formula; symmetry; case; method; result
indium aluminum sulfide (InAlS2); No. 5; -; HSE06 hybrid DFT; computed bandgap energy 1.91 eV
Mg3AuN; Pm-3m; -; MS-B86bl; average DOS within approximately ±0.4 eV of the Fermi level 0.304 states/eV per atom
intermetallic Sc2Co3Al; -; (10-10) slab, about 9 Å thick (on the ordered crystal's own axes); HSE12s; computed bandgap energy 0.00 eV
titanium molybdenum carbide (Ti3MoC4); No. 139; (100) surface, 6.4 Å film; r2SCAN meta-GGA; surface energy per unit area 1.56 J/m^2